Simulation summary

Crystal  Case  Theory  Remark  Result
bare θ-TaN(0001), ending in Ta  surface Ta atom (bonded to 3 N, and to F and Mo of the adsorbate; 0.1 Å above the adsorbate-free surface's top heavy atom) beside reacted MoF6 (split into F4Mo (on Ta) and 2 × F (on Ta)), 1.12 nm⁻² coverage  RPBE ΔSCF on r2SCAN+rVV10 geometries  its lab check passed, but had no case like this; the surface is metastable, as it has a lower form; other products may be lower  binding energy offset of the tantalum 4f7/2 photoemission peak from the substrate's own peak -0.49 eV
adsorbate-free β-Ga₂O₃(010)  Ta atom (in Cl4Ta; bonded to 4 Cl, and to 2 O of the surface) of reacted TaCl5 (split into Cl4Ta (on Ga and O) and Cl (on Ga)), 0.73 nm⁻² coverage  PBEsol ΔSCF on r2SCAN+rVV10 geometries  not checked against measurements; the surface is metastable, as it has a lower form; other products may be lower; less sure, as electrons probably drifted into a level that the hole pulls down; less sure for a transition metal in a compound  ΔE_B(Ta 4f7/2) relative to Ta bound to 5 Cl in TaCl₅(g) -1.41 eV